Calculated properties

Crystal	Symmetry	System	Theory	Remark	Result
amorphous SiOₓ with x = 1.5 (modelled as Si44O66)	-	reaction Si-Si + HCl → Si-Cl + H-Si of one molecule with one Si-Si bond, at one 2.42 Å bond picked for a low product, with the attacked Si bonded to 2 O and 2 Si, and the leaving Si to 2 O and 2 Si at angles of 102°, 111° and 117° to the bond	PBE0-D3(BJ) on r²SCAN+rVV10 geometries	the same calculation in r2SCAN+rVV10 missed its lab check on reaction energies; the glass is a bond-switching model	reaction energy (from the free gas and the empty glass, negative if favourable) -1.06 eV
an intermediate of the gas-phase ligand exchange Cu(dmap)2 + SiH2Cl2 → CuH(dmap) + SiHCl2OCH(CH2N(CH3)2)(CH3)	-	doublet, with both the old and the new bonds; dmap: 1-dimethylamino-2-propoxide	PW6B95-D3(BJ)//ωB97X-D3(BJ)	not checked against measurements	enthalpy at 298 K relative to the separated reactants -62.9 kJ/mol
bare Pt(111)	-	reacted SiHMe3 (split into C3H9Si (on Pt) and H (on Pt)), coverage 0.94 per nm²	r²SCAN on r²SCAN+rVV10 geometries	other products may be lower	work function with the adsorbate 5.14 eV
dissociation of adsorbed H2O into adsorbed OH and H on Mo(110) at an EtCp precoverage of 2.3 nm⁻²	-	supercell area of 1.75 nm²	RPBE//rev-vdW-DF2	not checked against measurements	reaction energy (each species adsorbed separately) -1.28 eV
beta-Ga2O3	C2/m	Tc on Ga's site, charge +1, spin 3/2, on the Ga site with 6 O at a mean 2.00 Å, about Cs symmetry, nucleus: Ga with 4 O at 1.82 to 1.89 Å, 3.36 Å from the atom with the most spin	PBEsol on HSE06 geometries	-	quadrupole coupling eQVzz/h of ⁶⁹Ga 19.0 MHz; net spin on the atom (in its Voronoi cell) 0.006 electrons
bimolecular gas-phase exchange TiBr4 + TiCl4 → TiBr3Cl + TiBrCl3	-	-	PBE0-D3(BJ)//ωB97X-D3(BJ)	not checked against measurements	transition-state enthalpy at 298 K (relative to the separated reactants, singlet path, step 1 of 2) 10.3 kJ/mol
Sn-doped polar orthorhombic HfO2 (Pca2₁) with Sn on 6.25% of cation sites	-	coherent with the (001) plane of the polar phase at +2% biaxial strain, in its own most stable orientation, one SQS supercell (Hf30Sn2O64)	r²SCAN+rVV10	not checked against measurements	shortest edge of the pseudocubic cell 4.964 Å; middle edge of the pseudocubic cell 5.116 Å; longest edge of the pseudocubic cell 5.340 Å
pristine α-Al2O3(1-102)	-	etch step *AlCl2 + HCl(g) → *AlCl2-Cl + H (on 1 Cl) (HCl splitting its H-Cl bond; once the site has reacted with 2 HCl), cell area 1.22 nm²	rev-vdW-DF2//r²SCAN+rVV10	not checked against measurements	adsorption energy before reaction (negative if bound) -0.65 eV
V_Ga near the SiO2/(1-100)-oriented GaN interface	-	3.4 Å from the interface 2 plane, in GaN, coordinated to 4 N	r2SCAN	one site in one model; the defect moves or rebonds away from this site; the same calculation in HSE06 missed its lab check	transition level above valence band of GaN (+3/+2) 0.41 eV; transition level above valence band of GaN (+2/0) 0.14 eV
an O vacancy in amorphous In-Y oxide (In:Y = 5:1)	-	mean over sites	HISS + transition-state theory with r²SCAN prefactors	a learned potential made the glass; not checked against measurements	log10 of the lowest-barrier hop's rate per second (charge +2, the vacancy moves, at 100 °C) 3.2; log10 of the lowest-barrier hop's rate per second (charge +2, the vacancy moves, at 250 °C) 6.0; log10 of the lowest-barrier hop's rate per second (charge +2, the vacancy moves, at 400 °C) 7.5
fluorinated monoclinic HfO2(-111) surface (18.3 F/nm²)	-	surface Hf atom (bonded to 4 F and 4 O; 2.2 Å below the adsorbate-free surface's top heavy atom) beside intact adsorbed WF6, at a coverage of 0.76/nm²	HSE06 ΔSCF on r²SCAN+rVV10 geometries	its lab check passed, but had no case like this; the surface is metastable, as it has a lower form; its calibration, in a metal, may not carry over; a bond of the surface opens; less sure for a transition metal in a compound	core-level Hf 4f7/2 binding energy (from the vacuum level of the adsorbate-free surface, calibrated to one measured line) 24.95 eV
indium zinc oxide (amorphous, 1 In per 5 Zn)	-	O atom (bonded to 1 In and 3 Zn; 2.72 Å from the defect) at an O vacancy holding one H (charge -1; as H on metal; the missing O was bonded to 2 In and 2 Zn; nearest metals Zn at 1.8 Å, Zn at 2.0 Å, In at 2.3 Å, In at 2.7 Å and Zn at 3.4 Å)	r2SCAN	such values missed their lab check; a learned potential made the glass; it may ionize in a larger cell; metals trap two of the electrons, and in HSE06 such forms are almost never as stable as charge +1	quadrupole coupling C_Q of ¹⁷O 2.66 MHz; field-gradient asymmetry η 0.28
gas-phase dissociative ionization e⁻ + SiMe3(StBu) → SiMe2(StBu) + CH3⁺ + 2 e⁻	-	-	CCSD(T)//ωB97X-D3(BJ)	not checked against measurements	thermochemical threshold energy at 0 K 13.62 eV
cleavage of Si2Cl6* into SiCl2SiCl3* + Cl* on a NbSi2(10-12) slab terminated by Si and pre-covered by 3.9 CH3O per nm²	-	supercell area of 1.53 nm²	harmonic transition-state theory on r²SCAN+rVV10//rev-vdW-DF2	the same calculation in rev-vdW-DF2 missed its lab check on clean surfaces' barriers; the surface itself rearranges; the layer rearranges into a higher form than its reference, and a lower one may exist; an adsorbed state may be short-lived; may be too fast, as any rise to the separated fragments isn't counted	log10 of the forward rate constant in s⁻¹ (200 °C) 5.7; log10 of the forward rate constant in s⁻¹ (300 °C) 6.9; log10 of the forward rate constant in s⁻¹ (400 °C) 7.8
outward diffusive transport of chlorine at the aluminum termination of θ-CuAl2(001)	-	chlorine at 1.4 atoms per nm², moving from its lowest energy minimum at depths of 2.15 to 5 Å to its lowest at depths up to 2.15 Å	BEEF-vdW on rescaled rev-vdW-DF2 geometries	not checked against measurements; metastable, as a structure with a displaced host atom lies lower	overall barrier (without zero-point energy) 0.59 eV
(010)-oriented YF3 surface	-	reaction Y* + 3 F* + 2 HCOOH(g) → Y vacancy + YF(HCOO)2(g) + 2 HF(g) at a top Y atom (originally bonded to 8 F), 1.66 nm² supercell	RPBE//r²SCAN+rVV10	r2SCAN+rVV10 missed its lab check on which materials etch	overall reaction energy per atom removed 3.26 eV